First-principles data

Ho2GeI2 (space group R-3m) by r2SCAN+rVV10 => m$_e$* in the ab plane 0.23 m_0, m$_e$* along c 9.4 m_0
Hf$_2$V$_3$Cr (space group R-3m) by r²SCAN => principal EFG component V$_{zz}$ at the Hf site -1.86 ×10²¹ V/m², electric field gradient asymmetry η at the hafnium nucleus 0.00, size of the Hf NMR quadrupolar coupling C$_Q$ 151 MHz, highest-frequency Hf NQR line 32.4 MHz, principal EFG component V$_{zz}$ at the V site -1.34 ×10²¹ V/m², electric field gradient asymmetry η at the vanadium nucleus 0.33
Li3Sr2US6 (space group C2/m) by r²SCAN => magnetic moment 0.00 Bohr magnetons per atom
C$_{12}$H$_{10}$CoKN$_{10}$ (space group C2/c) by r2SCAN+rVV10 => electron effective mass along [010] 16 m_0, electron effective mass at 16° from the normal to the ab plane 28 m_0, m$_e$* (16° from [100]) 39 m_0
calcium cobalt tantalum oxide (Ca2CoTaO6) (space group P21/m, #11) by HSE => calculated band gap E$_g$ 3.10 eV
Co$_3$OF$_5$ (space group Amm2) by r2SCAN+U shifted to the HSE06 gap => static refractive index n(0) 1.80, high-frequency dielectric constant ε$_∞$ 3.25, 589 nm refractive index 1.91, Δn (long-wavelength limit) 0.449, birefringence Δn at 589 nm 0.628, direct absorption edge (α = 1 μm⁻¹) 2.86 eV
Ba3Y2MoO9 (space group C2/c) by r²SCAN => r²SCAN energy gap without spin-orbit interaction 2.43 eV
Rb$_3$Ag$_2$HgCl$_9$ (space group P-3m1) by r2SCAN+rVV10 => interband part of Im ε(ω) at a photon energy of 3 eV 0.29, interband part of Im ε(ω) at a photon energy of 5 eV 0.32
Heusler Au2ZrIn (space group Fm-3m) by r²SCAN => 5d-projected local density of states at the Fermi level per eV per gold atom 0.062, 4d-projected local density of states at the Fermi level per eV per zirconium atom 0.67, 5s-projected local density of states at the Fermi level per eV per indium atom 0.019, 5p-projected local density of states at the Fermi level per eV per indium atom 0.22
Ca$_4$C$_3$S (space group P1) by HSE => calculated direct band gap 0.23 eV, calculated electronic band gap E$_g$ with SOC included 0.23 eV, calculated direct gap E$_g$,dir with spin-orbit coupling included 0.24 eV
Ta$_5$Nb$_4$Mo (space group P4/mmm) by r²SCAN => occupation n_5d per Ta atom 3.9, Ta 5d-band center vs. E$_F$ (occupied states) -1.72 eV, occupation n_4d per Nb atom 4.3, Nb 4d-band center vs. E$_F$ (occupied states) -1.71 eV, occupation n_4d per Mo atom 5.3, Mo 4d-band center vs. E$_F$ (occupied states) -1.92 eV
HfTiZnIn (space group P4mm) by r²SCAN => site-resolved magnetic moment (Hf) 0.09 μ_B, site-resolved magnetic moment (Ti) 0.88 μ_B